Simulation summary

ZnF2(110) with one added ZnF2 unit, ligand transfer F* + Hhfac → hfac* + HF, which hands hfac to the added Zn atom (originally bonded to 5 F), 1.65 nm² cell
functional: r2SCAN+rVV10
d(O–Zn) of the new bond in the product: 1.93 Å

reaction Ru(cymene)(tmm)* + O* → Ru(cyclo[C(CH(CH3)2)CHCHC(CH2)CHCH])(tmm)* + OH* on Ru(0001) precovered with 7.5 O per nm², 1.59 nm² cell, cymene: p-cymene, tmm: trimethylenemethane
functional: RPBE//rev-vdW-DF2
remark: the clean surface's cell may differ in width
change in apparent activation energy relative to the clean surface, both measured from the gas phase: 0.19 eV

initially clean a-InGaZnO4 carrying 7.7 HCl per square nanometre, recoil ejection of ZnCl from the surface, kick along the outward normal to the group ZnCl as a whole with ligands that it shared with its neighbours, which has 1 Zn-O, 2 Zn-Cl and 1 Cl-Zn bonds to the surface and whose Zn lies 0.91 Å below the highest atom, 1.16 nm² cell at 0 K
functional: PBEsol on r2SCAN geometries
remark: not checked against measurements; a learned potential made the glass
neutral ZnCl removal energy at frozen geometry: 6.93 eV

bare CoSi2(111), ending in a Si-Co-Si trilayer, ordered monolayer of the amine C10H6F17N (R-NH2 → RNH2*, R = 1H,1H,2H,2H-perfluorodecyl), 2.73 molecules per nm², 1 per cell
functional: BEEF-vdW on rev-vdW-DF2 geometries
remark: this kind of calculation missed its lab check; such changes were mostly too negative
Φ_coated − Φ_uncoated: -1.49 eV

CoCp2 adsorbed on chlorinated monoclinic HfO2(-111), with 2.3 terminal Cl and 6.9 bridging Cl per nm², coverage 0.76 per nm², intact
functional: rev-vdW-DF2//r2SCAN+rVV10
remark: not checked against measurements; the gap nearly closes, so it's sensitive to the cell and method
adsorption energy (negative if bound): -0.80 eV

regular O atom (as a self-trapping site) near the interface of amorphous HfO2 on amorphous SiO2, 1.1 Å into the amorphous HfO2 from interface 1, at a site bonded to 2 Hf
functional: TASK
remark: one site in one model; shallow levels aren't counted
q for E_VBM ≤ EF ≤ E_CBM in a-HfO2: 0.00 e

bond cleavage in Ti(CH3)Cl3* giving Ti(CH2)Cl3* + H* on Si-terminated C54-TiSi2(111) after preadsorption of 17.6 Ti atoms nm⁻², 1.36 nm² cell
functional: rev-vdW-DF2
remark: this method missed its lab check on clean surfaces' barriers; the program warned about an electronic state
apparent activation barrier, referenced to the gas-phase reactant: -5.13 eV

amorphous indium gallium zinc oxide with an atomic ratio of In:Ga:Zn = 2:1:3, O atom (bonded to 2 In, 1 Ga and 1 Zn; 3.06 Å from the defect) at an O vacancy (charge 0; the missing O was bonded to 2 In and 1 Zn; nearest metals In at 2.0 Å, Zn at 2.3 Å, In at 2.6 Å, Zn at 2.6 Å and In at 3.0 Å)
functional: r²SCAN
remark: not checked against measurements; a learned potential made the glass; it may ionize in a larger cell; with the core hole its sign may differ
initial-state contribution to the O 1s binding energy shift from the average over O atoms in the defect-free film: 0.01 eV
initial-state contribution to the O 1s binding energy shift, referenced to the same atom with no defect present: -0.04 eV

theta-aluminum oxide, F-on-O substitution next to a Hf-on-Al substitution, charge -1, spin 1/2, on the O site with 3 Al at a mean 1.83 Å and the Al site with 6 O at a mean 1.93 Å, about C1 symmetry, nucleus: Al with 6 O at 1.85 to 1.98 Å, 3.15 Å from the atom with the most spin
functional: HSE06
remark: the isotropic part lacks core polarization
smallest-magnitude principal value of the ²⁷Al hyperfine tensor: 28.6 MHz
principal ²⁷Al hyperfine coupling of second-largest magnitude: 28.8 MHz
aluminum-27 A-tensor principal value with the largest magnitude: 32.0 MHz

the transition state of the gas-phase protolysis Hf(N(CH3)2)3Cp + HCOOH → Hf(N(CH3)2)3(HCOO) + CpH, singlet path
functional: ωB97X-D3(BJ)
imaginary frequency magnitude: 1270 cm^-1
Hirshfeld group charge Q of the atoms originating from the first reactant: 0.04 e

neighbouring pair of O_Se substitutions in the same Se sublayer of a free-standing 2H-MoSe2 monolayer
functional: rev-vdW-DF2
remark: not checked against measurements
E_f(q = 0), O2 gas and solid Se references: -3.22 eV

normal-density amorphous SiO2 generated by bond switching, one HCl molecule, at one cell's lowest site, centred 2.74 Å from the nearest atom of the undisturbed glass, closest contact H to O 1.74 Å, at rest
functional: r2SCAN+rVV10
remark: the glass is a bond-switching model
highest harmonic frequency of the guest (host atoms fixed): 2630 cm^-1
2nd highest harmonic vibrational wavenumber of the guest in the rigid glass: 570 cm^-1
3rd highest harmonic vibrational wavenumber of the guest in the rigid glass: 420 cm^-1
4th highest harmonic frequency of the guest (host atoms fixed): 160 cm^-1
5th highest harmonic frequency of the guest (host atoms fixed): 100 cm^-1
6th highest harmonic frequency of the guest (host atoms fixed): 60 cm^-1

amorphous indium gallium zinc oxide with an atomic ratio of In:Ga:Zn = 1:1:2, In atom (with a share of the trapped electrons; neighbours O at 2.07, 2.20, 2.23, 2.35 and 2.40 Å; nearest metal Zn at 3.02 Å; 1.93 Å from the defect) at an O vacancy (charge 0; the missing O was bonded to 2 In, 1 Ga and 1 Zn; nearest metals Ga at 1.6 Å, In at 1.9 Å, Zn at 2.3 Å, In at 2.7 Å and Ga at 3.0 Å)
functional: HSE06 ΔSCF on r2SCAN geometries
remark: not checked against measurements; a learned potential made the glass; includes a lasting rearrangement of the glass
In 3d core-level shift (CLS) from the mean In binding energy in the pristine film: -0.35 eV

gas-phase dissociative ionization e⁻ + Ru(CO)2(tBu-dad) → Ru(CO)2⁺ + tBu-dad + 2 e⁻, tBu-dad: 1,4-di-tert-butyl-1,4-diazabutadiene
functional: ωB97M-V//ωB97X-D3(BJ)
remark: not checked against measurements; far from the other functionals; a ground state's spin is unsure
0 K thermochemical threshold energy: 9.97 eV

galena (PbS) (Fm-3m), interstitial C
functional: DD-RSH-CAM
remark: a lower state may be missing; spin-orbit coupling matters here, and is left out; a charge may not be stable; this method missed its lab check
double acceptor level (2−/−) above Ev: 0.53 eV
double acceptor level (2−/−) below Ec: 0.06 eV

4H-SiC (P63mc), P on C's site next to interstitial C, on the quasi-cubic site of C, net spin 0 μB at charge +3 and 1 μB at charge +2, in a metastable form at charge +3
functional: r²SCAN
remark: it has rearranged away from the named sites; the pair isn't bound at some charges; the carrier changes its orbital on the way; one vibration describes it poorly; one charge would lose its carrier to a band; such barriers missed their lab check, and real ones can be far lower
Eb (Marcus), electron capture, q = +3: 1.53 eV
classical barrier to hole trapping by the defect in charge state +2, from configuration-coordinate curves: 0.27 eV
Marcus-theory energy barrier to hole capture, initial charge +2: 0.17 eV

Zn_2 on clean tetragonal W2N(001) (β-Mo2N structure), lowest form found, unreacted with the surface
functional: r2SCAN+rVV10
remark: this method missed its lab check; the slab's magnetism may be an artefact; the surface is metastable, as it has a lower form
ΔE per atom relative to bulk metal: -0.19 eV
Eb/n relative to isolated gas-phase atoms (positive = bound): 1.87 eV

amorphous In-Ga-Zn oxide (In:Ga:Zn = 1:3:6), Zn atom (bonded to 4 O at 1.90 to 2.32 Å), defect-free, quenched sample 8
functional: LAK on r2SCAN geometries
remark: such values missed their lab check; a learned potential made the glass; the sign means little, as η is near 1
QCC C_Q for Zn-67: 31.8 MHz

monoclinic zirconium dioxide, S-on-O substitution, charge -1, spin 1/2, on the O site with 3 Zr at a mean 2.09 Å, about C1 symmetry, nucleus: Zr with 7 O at 2.03 to 2.32 Å, 4.0 Å from the atom with the most spin
functional: r2SCAN on HSE06 geometries
remark: hardly checked against measurements for such a metal; much of the isotropic part may be the PAW potential's error; the isotropic part is numerically unsure by about 3 MHz; the orbital term is left out, and may be large; the isotropic part lacks core polarization; in a test radical the isotropic part was over 25% off the all-electron value
⁹¹Zr isotropic hyperfine coupling constant: 3.76 MHz

monoclinic gallium(III) oxide, Cl-on-O substitution next to a Li-on-Ga substitution, charge 0, spin 1/2, on the Ga site with 4 O at a mean 1.84 Å and the O site with 3 Ga at a mean 1.91 Å, about C1 symmetry, nucleus: O with 1 Li at 1.88 Å and 2 Ga at 1.89 to 2.00 Å, with the most spin
functional: HSE06
isotropic ¹⁷O HFCC: -60.0 MHz
¹⁷O anisotropic hfi parameter (A∥ − a)/2: -123 MHz
eQV_zz/h at the ¹⁷O nucleus: -12.1 MHz
ηQ: 0.57
N↑ − N↓ in the atom's Voronoi cell: 0.801 electrons
atomic s spin population ρs (PAW sphere): 0.013 electrons

antipolar Pbca-Hf0.5Zr0.5O2 with 6.25% of the host cations replaced by terbium and 1.56% of the oxygen sites left vacant to compensate, stress-free, one quasi-random Hf15Zr15Tb2O63 cell
functional: r²SCAN
remark: not checked against measurements
energy relative to the polar orthorhombic Pca2_1 phase: -9.0 meV per formula unit

amorphous In-Ga-O with In:Ga = 1:1, In atom (neighbours O at 2.07, 2.10, 2.12, 2.30 and 2.32 Å; nearest metal In at 3.18 Å; 1.93 Å from the defect) at an O vacancy (charge +2; the missing O was bonded to 2 In and 1 Ga; nearest metals In at 1.9 Å, In at 2.3 Å, Ga at 2.6 Å, Ga at 3.1 Å and In at 3.2 Å)
functional: LAK on r2SCAN geometries
remark: such values missed their lab check, which had only other elements; a learned potential made the glass
¹¹⁵In quadrupolar coupling constant C_Q: -288 MHz
asymmetry parameter η of the electric field gradient tensor: 0.72

amorphous In-Ga oxide (In:Ga = 3:1), O atom (bonded to 2 In and 1 Ga; 2.73 Å from the defect) at an O vacancy (charge +2; the missing O was bonded to 2 In and 1 Ga; nearest metals Ga at 2.3 Å, In at 2.5 Å, In at 2.5 Å, Ga at 2.6 Å and In at 2.9 Å)
functional: LAK on r2SCAN geometries
remark: such values missed their lab check; a learned potential made the glass
¹⁷O quadrupole coupling C_Q (eQV_zz/h): 4.96 MHz

gaseous W(CO)3(N2), name: tricarbonyl(dinitrogen)tungsten
functional: binary-encounter-Bethe (BEB) theory on G0W0 levels//ωB97X-D3(BJ)
remark: not checked against measurements
total electron ionization cross section at 50 eV: 17.7 Å²
total electron ionization cross section at 70 eV: 19.0 Å²
total electron ionization cross section at 100 eV: 18.9 Å²
total electron ionization cross section at 200 eV: 15.6 Å²
total electron ionization cross section at 500 eV: 9.48 Å²
total electron ionization cross section at 1000 eV: 5.83 Å²